Calculated properties

Formula	Symmetry	System	observed	Theory	Remark	Result
Zr2MnRh	-	(110) film, about 11 Å thick, with Ti for the outermost Mn	-	EV93	-	density of electronic states g(E) within roughly 0.2 eV on either side of the Fermi level 0.862 states/eV per atom; electron spin polarization in an energy window around EF 16.26 %; largest on-site spin moment 1.027 μ_B
PdSn	#194	(101̄0) slab, 3.5 Å slab	-	r²SCAN	-	density of electronic states g(E) within roughly 0.2 eV on either side of the Fermi level 0.564 states/eV per atom
Ni₃Fe	#194	-	Ni3Fe (Cu3Au type, Pm-3m): ordered moment = 2.99 μB (for Fe, ordered state)	GGA-PBEsol	-	density of electronic states g(E) within roughly 0.2 eV on either side of the Fermi level 0.802 states/eV per atom; electron spin polarization in an energy window around EF -58.84 %; largest on-site spin moment 2.803 μ_B
L12 NbRu₃	-	(311) slab, 3.5 Å slab	-	GGA-PBEsol	-	density of electronic states g(E) within roughly 0.2 eV on either side of the Fermi level 1.600 states/eV per atom
V2Ru	P-3m1	-	-	HSE	-	density of electronic states g(E) within roughly 0.2 eV on either side of the Fermi level 0.306 states/eV per atom
SrAuCuGe2	I-4m2	(100) surface, 8.7 Å film	-	HSEsol	doubtful	density of electronic states g(E) within roughly 0.2 eV on either side of the Fermi level 0.318 states/eV per atom
Mg₄Rh₃Cu	#139	(100) slab, 10.9 Å slab	-	HSE	-	density of electronic states g(E) within roughly 0.2 eV on either side of the Fermi level 0.223 states/eV per atom
RuRh₂Pt	#119	(100) slab, 5.7 Å slab	-	HSE	-	density of electronic states g(E) within roughly 0.2 eV on either side of the Fermi level 1.027 states/eV per atom
GdNi4As2	P42/mnm	(001) surface, 9.3 Å film	-	HSE	-	density of electronic states g(E) within roughly 0.2 eV on either side of the Fermi level 0.136 states/eV per atom; electron spin polarization in an energy window around EF 16.70 %; largest on-site spin moment 7.070 μ_B
OsOF₃	#63	-	-	optPBE-vdW	doubtful	density of electronic states g(E) within roughly 0.2 eV on either side of the Fermi level 0.146 states/eV per atom
SrNiCu2	R3m	(11-20) surface, 4.1 Å film	-	r²SCAN	-	density of electronic states g(E) within roughly 0.2 eV on either side of the Fermi level 0.540 states/eV per atom
Y6AsSe5	C2/m	(010) surface, 18.1 Å film	-	r²SCAN	-	density of electronic states g(E) within roughly 0.2 eV on either side of the Fermi level 0.451 states/eV per atom